We ran LDA on the (110) surface of ZrAg2In in P4mm (9.0 Å film) and found that its workfunction is 4.1 eV.

We ran HSE on AlAsO₄ in Cmmm, #65 (remark: doubtful: it includes the strain energy of another functional's geometry) and found that its formation enthalpy is -2.1 eV per atom. In the lab, AlAsO4 (P3121) shows a formation enthalpy of -1431.1 kJ/mol, or -2.4721 eV/atom (298.15 K).

We ran SevenNet-0 (machine-learned potential) on the point defect Pt_Ir (site 2 of 2) in SrIr₂P₂ in P3₂, #145 (1 out of 18) and found that its substitutional energy is -0.5 eV.

We ran PET-MAD-S 1.6 (machine-learned potential) on the (110) surface of HfZrAg in P4/mmm (4.5 Å film) and found that its E_surf is 1.8 J m-2.

We ran GGA-PBEsol on the point defect Mn_Fe in BaFe₂Al₉ in P6/mmm, #191 (25% Mn doping) and found that its electronic DOS in a window of about ±0.4 eV centered on the Fermi energy is 0.590 states/eV per atom, its spin polarisation near the Fermi level is -13.08 %, its net spin magnetisation per cell is 1.716 μB and its largest on-site spin moment is 0.995 μB.

When the (110) surface plane of Au₃In₂Bi₂ in C2/m, #12 (4.1 Å thick film) is calculated with HSE (remark: doubtful: the cells may differ in a second way, such as a distortion that only some of them made, so their differences needn't come from the stated change), the workfunction is 4.3 eV.

We ran GGA-PBEsol on In₃Ga₄PAs₆ in Cm, #8 and found that its polycrystalline shear modulus in the Voigt-Reuss-Hill approximation is 34.78 GPa, its VRH-averaged elastic modulus E is 88.13 GPa, its isotropic Poisson ratio (VRH) is 0.267 and its empirically estimated Vickers hardness is 5.252 GPa.

We ran PET-OMat-S (machine-learned potential) on the (10-10) surface of Sr2PtIn6 in P-3m1 (11.4 Å film) and found that its E_surf is 0.4 J m-2.

When In₂GaPAs₂ in Pm, #6 is calculated with PET-OMat-S (machine-learned potential), the longitudinal sound velocity vl (polycrystalline) is 4.328 km/s, the shear sound speed (polycrystalline) is 2.439 km/s and the elastic Debye temperature θD is 270.7 K.

We ran r²SCAN on the (110) surface plane of Y₂NiF₈ in C2/m, #12 (11.0 Å thick film) and found that its electron affinity χ is 2.3 eV.

We ran GGA-PBEsol on Y₆AsSe₅ in C2/m, #12 and found that its formation enthalpy is -1.8 eV per atom.

We ran rSCAN on the (110) surface of Al2GeS in I-42d (9.9 Å film) and found that its ionization potential is 5.2 eV.

When the point defect In_Mg (9-fold site) in Ba₃CaMg₄ in P4/mmm, #123 (1 out of 16) is calculated with GGA-PBEsol, the electronic DOS in a window of about ±0.4 eV centered on the Fermi energy is 0.905 states/eV per atom.

When the (11-20) surface of TlAsTe2 in R3m (4.2 Å film) is calculated with HSE03 (remark: doubtful: it includes the strain energy of another functional's geometry), the E_surf is 0.1 J m-2.

When the (111) surface of Pd6Zn2B in Fm-3m (4.6 Å film) is calculated with r²SCAN, the E_surf is 1.4 J m-2.

When the (100) surface of NbW2 in Cmmm (6.4 Å film) is calculated with r²SCAN, the mean NN distance is 2.590 Å, the z_max − z_min of the slab's atomic positions is 4.931 Å and the shortest interatomic distance is 2.520 Å.

When the point defect V_Ga⁰ (site 4 of 4) in Ga₄AlBP₆ in P3m1, #156 (48 atoms/cell) is calculated with HSE, the computed largest gap near EF is 0.991 eV and the computed highest occupied to lowest unoccupied eigenvalue gap is 0.000 eV.

We ran r²SCAN on the point defect B_N in pyrite-type SiN₂ (1 out of 16) (remark: doubtful: two programs disagree under PBEsol) and found that its substitutional energy is 4.2 eV.

When the point defect v_N⁰ (next to 6 Hf) in Hf₂VN₃ in P-3m1, #164 (24-atom host supercell, chemical potentials taken from the elemental phases) is calculated with GGA-PBEsol (remark: doubtful), the E_f is 3.4 eV.

When the point defect V_Pt⁰ in LiHfPtAl in F-43m, #216 (32-atom host supercell, chemical potentials taken from the elemental phases) is calculated with r²SCAN, the E_f is 5.6 eV.

When a neutral In vacancy in Y6PtIn2 in P-62m (27-atom cell, from the pure elements) is calculated with LDA (remark: doubtful: it includes the strain energy of another functional's geometry), the E_f is 2.8 eV.

When the point defect Cd_Sb (3-fold site) in Sb₄Te₃ in R-3m, #166 (1 out of 16) is calculated with HSE, the computed highest occupied to lowest unoccupied eigenvalue gap is 0.000 eV.

We ran r2SCAN+D3(BJ) on the (11-20) surface of TiAgIn in P63/mmc (7.0 Å film) and found that its electronic DOS in a window of about ±0.2 eV centered on the Fermi energy is 0.946 states/eV per atom.

We ran r²SCAN on Y substituting for Ba in Ba2LuTaO6 in Fm-3m (1 in 8) (remark: doubtful: the result may have an error that comes from the set-up or the analysis) and found that its ⟨dNN⟩ (dopant site, 12-fold coordination) is 2.862 Å.